CoFeScB metallic glass (atomic ratio Co:Fe:Sc:B = 45:28:5:22) | r2SCAN (remark: a learned potential made the glass) | density: 7.459 g/cm³ | mean coordination: 12.2 | mean bond length: 2.459 Å | formation energy: -0.0432 eV/atom
a-Zn37Sn5.6In3.7O53.7 | r2SCAN+rVV10 (remark: a learned potential made the glass) | density: 5.891 g/cm³ | Young's modulus: 102 GPa | mean coordination of the cations: 4.47 | mean bond length: 2.015 Å | formation energy: -1.60 eV/atom
a-SiAsTeSe (atomic ratio Si:As:Te:Se = 11.5:48:19:21.5) | a learned potential | density: 4.305 g/cm³ | number density: 32.23 atoms/nm³ | mean coordination: 2.731
a-AsSbSe (atomic ratio As:Sb:Se = 19:22:59) | r2SCAN+rVV10 (remark: a learned potential made the glass) | density: 4.866 g/cm³ | Young's modulus: 17.4 GPa | mean coordination: 2.47 | mean bond length: 2.548 Å | formation energy: -0.112 eV/atom
a-Al9.7Ta9Hf8.4Si6.4O66.6 | r2SCAN+rVV10 (remark: a learned potential made the glass) | density: 6.021 g/cm³ | Young's modulus: 104 GPa | mean coordination of the cations: 5.13 | mean bond length: 1.914 Å | formation energy: -3.21 eV/atom
a-Si–Zr–O–N (34.3 at.% Si, 7 at.% Zr, 10.6 at.% O and 48.1 at.% N) | r2SCAN+rVV10 (remark: a learned potential made the glass) | density: 3.457 g/cm³ | Young's modulus: 202 GPa | mean coordination of the cations: 4.31 | mean bond length: 1.827 Å | formation energy: -1.50 eV/atom
a-Si–Al–O–N (20.3 at.% Si, 19.5 at.% Al, 40.3 at.% O and 19.8 at.% N) | r2SCAN+rVV10 (remark: a learned potential made the glass) | density: 2.910 g/cm³ | Young's modulus: 154 GPa | mean coordination of the cations: 4.20 | mean bond length: 1.761 Å | formation energy: -2.38 eV/atom
WHf metallic glass (atomic ratio W:Hf = 72:28) | r2SCAN (remark: a learned potential made the glass) | density: 16.85 g/cm³ | mean coordination: 12.8 | mean bond length: 2.965 Å | formation energy: 0.277 eV/atom